WGe2 (I4/mmm), -0.75% uniaxial strain along [100]
functional: DFT-r2SCAN
remark: without LO-TO splitting
top zone-centre optical mode: 271 cm⁻¹

tetragonal SrClI (P4/nmm, No. 129), using the SrBrI cell parameters
functional: DFT-r2SCAN
remark: without LO-TO splitting
top zone-centre optical mode: 180 cm⁻¹